DFT results

CdGaAlSe3Te (space group P1, triclinic) was studied in MS0, where its formation energy equals -0.67 eV/atom. NbCrN (space group P4/nmm) was studied in r2SCAN, where its formation energy equals -0.81 eV/atom. Ru3Rh2Co7 (space group P3m1, trigonal) was studied in BEEF-vdW (remark: doubtful: it includes the strain energy of another functional's geometry), where its formation energy equals 0.10 eV/atom. Within PET-OMat-S (machine-learned potential), Au2GeS3 (space group Imm2, orthorhombic) is found to have a formation energy of -0.04 eV/atom. MoNi5 (space group P-62m, hexagonal) was studied in SevenNet-l3i5 (machine-learned potential), where its formation energy equals -0.10 eV/atom. Within RPA@r²SCAN, KLaSSe (space group R3m, rhombohedral) (remark: doubtful: it includes the strain energy of another functional's geometry) is found to have a formation energy of -2.10 eV/atom. CuSbF6 (space group R-3, rhombohedral) was studied in MS0 (remark: doubtful: it includes the strain energy of another functional's geometry), where its formation energy equals -1.96 eV/atom. Fe4Rh5Zn (space group P4/mmm) was studied in PBEsol, where its formation energy equals -0.07 eV/atom. Ti2NbCu6 (space group P6/mmm, hexagonal) was studied in PET-MAD-S 1.6 (machine-learned potential), where its formation energy equals -0.06 eV/atom. In4Al3Sb7 (space group R3m) (R3m order with 14% unlike pairs) was studied in r2SCAN, where its formation energy equals -0.23 eV/atom. Within LDA, Hf4C2AsSe (space group P-6m2, hexagonal) (remark: doubtful: it includes the strain energy of another functional's geometry) is found to have a formation energy of -1.18 eV/atom. Hf2MnCo3 (space group R-3m, rhombohedral) was studied in PBEsol, where its formation energy equals -0.39 eV/atom. In7Ge5 (space group Pmm2) was studied in PBEsol, where its formation energy equals 0.12 eV/atom. Within PET-OMat-S (machine-learned potential), Mn5Pd (space group P-3m1, trigonal) is found to have a formation energy of 0.05 eV/atom. Within MACE-MPA-0 (machine-learned potential), Ni2Mo2Si3Ge (space group P4mm, tetragonal) is found to have a formation energy of -0.18 eV/atom. Within LDA, HfZrSnS3Se3 (space group Cm, monoclinic) (remark: doubtful: it includes the strain energy of another functional's geometry) is found to have a formation energy of -1.11 eV/atom.